Simulation summary

Within r2SCAN+rVV10, the reaction Si2Cl6(g) → Si2Cl5* + Cl* (dissociative adsorption; the two halves go to facing atoms of two dimer rows) at whichever two nearby dimer atoms give the lowest path (bare Ge and bare Ge) on 2×1-reconstructed clean Ge(001) (2.56 nm² cell) is found to have a Si-Ge internuclear distance across the new bond in the optimized product structure of 2.37 angstrom and a Cl-Ge internuclear distance across the new bond in the optimized product structure of 2.21 angstrom.